Simulation summary

## ZrRhP (space group F-43m)
PET-OMat-S+D3(BJ) (machine-learned potential) results
lowest optical phonon frequency at Γ (imaginary shown as negative): 239.8 cm⁻¹
average κ_L at 300 K: 21.16 W/m·K
κ_l,avg (300 K, no isotope scattering): 21.64 W/m·K

## Cd4S2SeTe (space group Amm2)
Stillinger-Weber (force field) results
remark: without LO-TO splitting
top zone-centre optical mode: 364 cm⁻¹